When Ti2NbN4 in Cmmm is calculated with GGA-PBEsol, the net magnetization is 0.00 Bohr magnetons per atom.
We ran r²SCAN on ThGa4 in P6/mmm, #191 and found that its net magnetization is 0.00 Bohr magnetons per atom.
When RbSc2Hf2N5 in R-3m, #166 is calculated with r²SCAN, the crystallographic density Dx is 7.59 g/cm^3, the decomposition energy (negative if stable) is 1 meV per atom and the cohesive energy per atom is 6.35 eV/atom.
When Mg2FeTi3N6 in P2/m, #10 is calculated with r²SCAN, the formation energy is -1.36 eV/atom.